First-principles data

When the Mg-C pair (Mg_Si–Cᵢ) in 4H-SiC (P6₃mc) (4H polytype, charge +1, spin 1/2, on the quasi-cubic site of Si, about Cs symmetry, nucleus: C with 4 Si at 1.87 to 1.90 Å, 4.27 Å from the atom with the most spin, mean of 2 alike) is calculated with HSE06, the ¹³C hyperfine A-tensor eigenvalue closest to zero is 9.44 MHz, the principal ¹³C hyperfine coupling constant of intermediate magnitude is 9.52 MHz, the largest-magnitude principal value of the ¹³C hyperfine tensor is 14.6 MHz and the core contribution to A_iso(¹³C) is -1.53 MHz.